Simulation summary

- Cd2SSe (P3m1): HSE06@PBE computed largest energy gap near the Fermi level 1.566 eV, computed E_LUMO − E_HOMO 1.566 eV
- HfSiC2 (R3m): HSE06@PBE computed largest energy gap near the Fermi level 2.064 eV, computed E_LUMO − E_HOMO 2.064 eV
- BaTiO3 (Cmm2), +2.4% biaxial strain in the (110) plane: HSE06 computed largest energy gap near the Fermi level 3.240 eV, computed E_LUMO − E_HOMO 3.240 eV [experimental value: unstrained BaTiO3 (tetragonal, P4mm): band gap = 3.2 eV (approximate)]
- LiPN2 (I-42d), neutral N-on-P antisite (N_P), 32 atoms per supercell: HSEsol computed largest energy gap near the Fermi level 5.035 eV, computed E_LUMO − E_HOMO 5.035 eV